Calculated properties

amorphous In-Ga mixed oxide with a molar In-to-Ga ratio of 1:5, Ga atom (bonded to 5 O; 3.41 Å from the defect) at interstitial H (charge -1; as a hydroxyl; nearest metals Ga at 2.4 Å, Ga at 2.7 Å, In at 2.7 Å, Ga at 2.8 Å and In at 3.2 Å)
functional: HSE06 on r2SCAN geometries
remark: such values missed their lab check; a learned potential made the glass; it may ionize in a larger cell; metals trap two of the electrons, and in HSE06 such forms are almost never as stable as charge +1
quadrupole coupling C_Q of ⁷¹Ga: 23.6 MHz

Si0.5Ge0.5(100) slab with one Si-bound OH and one Ge-bound H per dimer, alternating between the two sides of the row, surface Si atom (bonded to O, Si and Ge, and to C of the adsorbate; 1.4 Å below the adsorbate-free surface's top heavy atom) beside reacted ZnEt2 (split into C2H5Zn (on Ge and O) and C2H5 (on Si)), adsorption density 0.82 nm⁻²
functional: HSE06 ΔSCF on r2SCAN+rVV10 geometries
remark: its lab check passed, but had no case like this; one random arrangement of the alloy; other products may be lower
core-level Si 2p3/2 binding energy (from the vacuum level of the adsorbate-free surface, calibrated to one measured line): 104.89 eV
core-level Si 2p3/2 binding-energy shift (relative to the substrate's own line): 1.15 eV

decomposition of adsorbed SiHCl3 to adsorbed SiHCl2 and adsorbed Cl on silicon-terminated TaSi2(10-12) with 11.8 preadsorbed silicon atoms per square nanometer, surface cell area 1.53 nm²
functional: RPBE//rev-vdW-DF2
reverse activation barrier from the separately adsorbed products: 2.20 eV
energy of the transition state relative to the gas-phase reactant: 1.28 eV

bare (110) surface of NiAl, ordered monolayer of the alkyne C8H6 (R-C≡CH → RCC* + ½ H2, R = phenyl)
functional: optB88-vdW on rev-vdW-DF2 geometries
remark: not checked against measurements; a small difference, which magnifies errors
reaction energy per added molecule (on going from 3.46 to 4.33 per nm², negative if favourable): -1.5 eV

zircon-type HfSiO4, Al_Si–Y_Hf complex, charge -1, spin 1/2, about Cs symmetry, nucleus: Y with 8 O at 2.17 to 2.40 Å, part of the defect, 2.28 Å from the atom with the most spin
functional: DD-PBE0 on HSE06 geometries
remark: the isotropic part lacks core polarization
isotropic ⁸⁹Y hyperfine coupling a: 4.65 MHz
axial ⁸⁹Y hyperfine coupling b (A∥ = a + 2b): 0.24 MHz

encounter complex for gas-phase conversion of Hf(CH3)3F and Al(CH3)3 into Hf(CH3)4 and Al(CH3)2F by ligand exchange, total electron spin 0
functional: r2SCAN-D4//ωB97X-D3(BJ)
remark: not checked against measurements
enthalpy at 298 K relative to the separated reactants: -75.2 kJ/mol

p(2×2)-O on Ru(0001) at a quarter monolayer in hcp hollows, band of the Mo-O stretch of O bonded to Mo (one mode per cell) at the reacting site after the step MoO2Cl2 → MoO2Cl* + Cl*, cell area 1.0 nm²
functional: rev-vdW-DF2
remark: such values missed their lab check in r2SCAN+rVV10; the product may have lower forms
harmonic wavenumber: 953 cm-1

amorphous In-Ga mixed oxide with a molar In-to-Ga ratio of 1:2, In atom (bonded to 5 O and 1 H; to 5 O without the defect; 2.45 Å from the defect) at interstitial H (charge -1; as H on metal; nearest metals Ga at 1.7 Å, In at 1.9 Å, In at 2.4 Å, Ga at 2.9 Å and Ga at 3.4 Å)
functional: r²SCAN
remark: not checked against measurements; a learned potential made the glass; usually not the lowest form at this charge; without the cell's charged background, about 0.2 eV higher per unit of positive charge; with the core hole its sign may differ
initial-state In 1s binding-energy shift (relative to its element's mean in the defect-free film): 0.48 eV
initial-state In 1s binding-energy shift (relative to the same atom without the defect): -0.07 eV

hydroxylated α-cristobalite SiO2(101) (single silanols, 4.9 OH/nm²), reaction O-Si(SiCl3)Cl2* + H2O2 → O-Si(SiCl3)Cl(OOH)* + HCl (co-reactant's ligand exchange; following O-H* + Si2Cl6 → O-Si(SiCl3)Cl2* + HCl; the grafted Si is bonded to one O of the surface; SiCl3 = trichlorosilyl), 1.63 nm² supercell
functional: r2SCAN+rVV10
remark: this method missed its lab check on barriers
activation barrier (from the adsorbed state): 0.83 eV
transition-state energy (relative to the separated reactants): 0.11 eV
reverse barrier (from the adsorbed products): 0.62 eV
overall barrier (largest rise from any state to a later one, desorption included): 0.83 eV

one H atom on free-standing graphene with a divacancy
functional: rev-vdW-DF2 on r2SCAN+rVV10 geometries
remark: r2SCAN+rVV10 missed the one such barrier measured; partly strain, at r2SCAN+rVV10's lattice constant
energy relative to the free atom (at the transition state for passing through): -2.26 eV
energy relative to ½ H2 (at the transition state for passing through): 0.16 eV
energy relative to an adatom on the pristine sheet (at the transition state for passing through): -1.32 eV

InP, Sb_In center, neutral charge state
functional: HSE06 (partly with r2SCAN force constants) + T-matrix
remark: not checked against measurements; from a small supercell, whose images affect the defect strongly; the force constants are rough
lowest resonant phonon-scattering frequency (sharp or broad, from the scattering phase shifts): 1.3 THz

reaction MoH2Cp2(g) + 4 SiCl4(g) + 4 H2(g) → MoSi2(s) + 2 cyclo[CH(SiCl3)CHCHCHCH](g) + 10 HCl(g)
functional: rev-vdW-DF2
remark: this method missed its lab check, putting depositions too far uphill
electronic reaction energy: 5.90 eV
reaction free energy with each gas at 1 bar (200 °C): 3.42 eV
reaction free energy with each gas at 1 bar (300 °C): 2.90 eV
reaction free energy with each gas at 1 bar (400 °C): 2.39 eV

YCoSi2 in Cmcm, (100) top surface, current in that plane and perpendicular to [001], single crystal with fully diffuse surfaces
functional: r2SCAN + a Boltzmann size-effect model
remark: not checked against measurements; its bulk resistivity comes from a calculation that missed its lab check
thin-film resistivity at 295 K (5 nm thick): 113 μΩ cm
thin-film resistivity at 295 K (10 nm thick): 93.5 μΩ cm
thin-film resistivity at 295 K (20 nm thick): 83.4 μΩ cm

MgO in Fm-3m, F on O's site next to a vacancy of Mg, charge +2, spin 3/2, about C2v symmetry
functional: DD-PBE0 on HSE06 geometries
remark: HSE06, which gave the structure, may spread the hole too far
net spin on all the F atoms: 0.00 electrons
net spin on all the Mg atoms: -0.05 electrons
net spin on all the O atoms: 3.05 electrons

diffusive transport of rhenium along the Rh(111)/TiN(111) coincidence interface (TiN terminated by Ti), 16:13 heterointerface supercell, azimuthal angle 13.9°, misfit strain of -0.4% and -0.4% accommodated in TiN
functional: r²SCAN
remark: this method missed its lab check; an idealized interface
energy of the substitutional Re above the most stable state of Re there: 0.00 eV

YAl3N4 in Cm, Br_N center, ordered compound, not a random alloy, Wyckoff site 2a, 4 × Al at d_avg = 2.02 Å
functional: DD-RSH-CAM
remark: a lower state may be missing; a less sure level; may be too shallow
transition level above valence band (+2/+1): 3.64 eV
transition level below conduction band (+2/+1): 0.62 eV

AlN(10-10) surface with one NH2 bonded to each topmost Al atom and one H to each topmost N atom, reaction N-H* + SiH2(NEt2)2 → N-SiH2(NEt2)* + HNEt2 (first ligand exchange), 0.93 nm² supercell
functional: RPBE//r2SCAN+rVV10
remark: not checked against measurements
adsorption energy before reaction (negative if bound): 0.56 eV
reaction energy (from the separated reactants to the separated products): 0.35 eV
reaction energy (from the separated reactants to the separated products, at the best site found): 0.11 eV
reaction energy (from the separated reactants to the adsorbed products, before desorption): 0.90 eV
desorption energy of the gaseous product: -0.55 eV

Si diffusion along the Σ17 (530)[001] symmetric tilt grain boundary in bcc Mo
functional: RPBE
remark: the same calculation in r2SCAN missed its lab check
activation energy including any defect formation (along [001]): 1.82 eV
activation energy including any defect formation (along [3-50]): 2.43 eV
activation energy in the easiest direction minus the bulk's: -1.97 eV
activation energy in the easiest direction minus the bulk's, plus the segregation energy: -2.54 eV

Sc/V co-substituted HfO2 (monoclinic, P21/c) with cation fractions of 3.12% and 3.12%, respectively, 0 GPa, Hf30ScVO64 quasirandom supercell, single configuration
functional: PBEsol
remark: not checked against measurements
shortest edge of the pseudocubic cell: 5.085 Å
middle edge of the pseudocubic cell: 5.164 Å
longest edge of the pseudocubic cell: 5.265 Å

diamond (C), Zn_C center, total magnetic moment 3 μB for q = +1 and 2 μB for q = 0
functional: HISS
remark: the spin is unsure; such barriers missed their lab check, and real ones can be far lower
classical capture barrier from the configuration-coordinate curves (hole capture at charge 0): 1.83 eV
Marcus capture barrier (hole capture at charge 0): 1.27 eV

SiH2N(CH3)2* → N(CH3)2* + SiH2* on the Ni/Si-terminated NiSi(010) surface (b < a < c)
functional: harmonic transition-state theory on r2SCAN+rVV10//rev-vdW-DF2
remark: the same calculation in rev-vdW-DF2 missed its lab check on barriers
log10 of the forward rate constant in s⁻¹ (200 °C): 11.6
log10 of the forward rate constant in s⁻¹ (300 °C): 11.9
log10 of the forward rate constant in s⁻¹ (400 °C): 12.1
log10 of the backward rate constant in s⁻¹ (300 °C, per site at unit coverages): 9.3

amorphous In-Ga-Zn-O (In:Ga:Zn = 1:4:1), O atom (bonded to 3 Ga at 1.86 to 2.07 Å), quenched, defect-free, sample ID 5
functional: LAK on r2SCAN geometries
remark: such values missed their lab check; a learned potential made the glass
quadrupole coupling C_Q of ¹⁷O: 4.92 MHz

H-terminated InN(0001) apart from the reaction site, reaction C2H5* + H* → C2H6(g) (recombinative desorption) at two neighbouring top atoms (In-C2H5 and In-H), fractional H surface coverage 0.75, slab supercell with 1.30 nm² surface area per side
functional: HSE06-D3(BJ)//r2SCAN+rVV10
remark: r2SCAN+rVV10 missed its lab check on barriers; its electronic state is in doubt
reverse barrier (from the adsorbed products): 1.66 eV

tetragonal (P42/nmc) HfO2 with Y on 9.38% of the cation sites and V on 9.38% of the cation sites, stress-free, one quasi-random Hf26Y3V3O64 cell
functional: r²SCAN
remark: the same calculation in r2SCAN+rVV10 missed its lab check
energy relative to the polar Pca21 phase: -14.5 meV per formula unit

CH2CCH2 adsorbed on Ir(111) precovered with 6.2 CH3C per nm², 1.61 nm² cell
functional: rev-vdW-DF2
net Bader charge on the adsorbate: -0.32 e
work function change on adsorption: -0.12 eV
highest harmonic wavenumber of the adsorbate: 3041 cm-1

4H-SiC, B_C–V_Si complex, hexagonal C site plus cubic (k) Si site, M(q = -2) = 1 μ_B, M(q = -3) = 0 μ_B
functional: DD-r2SCAN
remark: the same atoms are lower as another defect; such barriers missed their lab check, and real ones can be far lower
classical capture barrier from the configuration-coordinate curves (electron capture at charge -2): 0.07 eV
Marcus capture barrier (electron capture at charge -2): 0.08 eV

S substituting for Al at the Σ5 (310)[001] symmetric tilt grain boundary in θ-CuAl2, 2.2 solute atoms per nm²
functional: LAK + Landauer transport
remark: the same calculation in r2SCAN missed its lab check on pure metals' clean boundaries; may include another fault beside the boundary; may not be converged
specific resistance added to the clean boundary's: 0.356 fΩ m²
specific resistance: 0.880 fΩ m²
mean electron reflection probability: 44.4 %
Landauer conductance per area: 0.5047 ×10¹⁵ S/m²

Ge(100)-(2×1), with one OH and one H on each dimer, and every OH on the same side of the row, etch step (*Ge)2(*GeH)Ge(OH) + HF(g) → (*Ge)2GeF(OH) + *GeH2 (HF breaking the Ge-Ge dimer bond), at the Ge that starts bonded to O at 1.80, Ge at 2.44, Ge at 2.45 and Ge at 2.51 Å, whose 2.51 Å bond breaks, 1.28 nm² cell
functional: transition-state theory on rev-vdW-DF2//r2SCAN+rVV10
remark: r2SCAN+rVV10 missed its lab check on barriers
log10 of the rate of crossing the barrier in s⁻¹ (from the gas at 1 Torr, per free site, 250 °C): -4.3
log10 of the rate of crossing the barrier in s⁻¹ (from the gas at 1 Torr, per free site, 600 °C): -1.2
log10 of the rate constant of crossing the barrier in s⁻¹ (from the adsorbed state, 25 °C): -12.3
log10 of the rate constant of crossing the barrier in s⁻¹ (from the adsorbed state, 250 °C): -1.2
log10 of the rate constant of crossing the barrier in s⁻¹ (from the adsorbed state, 600 °C): 4.8

pristine anatase TiO2(101), O atom (bonded to Mo) of intact adsorbed MoOCl4, adsorption density 0.86 nm⁻²
functional: PBEsol ΔSCF on r2SCAN+rVV10 geometries
remark: its lab check passed, but had no case like this; partly dissociated, with a bond stretched by over 18%; at best metastable, as a reacted form is lower
core-level O 1s binding energy (from the vacuum level of the adsorbate-free surface, calibrated to one measured line): 537.12 eV
core-level O 1s binding-energy shift (relative to the substrate's own line): 1.45 eV

near-interfacial O_i defect in an a-Al2O3/a-InGaZnO4 stack, in the amorphous InGaZnO4 layer, 3.0 Å away from interface 2, 0 state bound to 1 In + 1 O + 1 Zn, -2 state to 1 Al + 2 In + 1 Zn
functional: TASK
remark: one site in one model; includes a wider rearrangement of the stack; not converged with the cell's size; its depth differs with its charge; the same calculation in HSE06 missed its lab check
effective correlation energy U (charge -1): 0.12 eV

silicon (100)-(2×1) with a single fluorine on each dimer atom, etch step (*Si)SiF3 + Cl(g) → *Si• + SiClF3(g) (Cl• breaking the last Si-Si back bond; once the site has reacted with 2 F2), 1.18 nm² surface cell
functional: rev-vdW-DF2//r2SCAN+rVV10
remark: not checked against measurements; its electronic state is in doubt; without the halogen atom's spin-orbit coupling
reaction energy (from the separated reactants to the adsorbed products, before desorption): -2.79 eV

fragmentation Ta(CH3O)5(NH3)(a) → Ta(CH3O)4(NH3)(a) + CH3O(a) on (10-11)-oriented ε-TaN with nitrogen termination
functional: rev-vdW-DF2
remark: the barrier may be too low, as DFT didn't follow the whole path
Ta-O distance in the transition state (breaking bond): 2.73 Å
magnitude of the transition state's imaginary frequency (rigid slab): 30 cm-1
net Bader charge on the adsorbate in the transition state: -0.56 e
zero-point correction to the forward barrier: -0.02 eV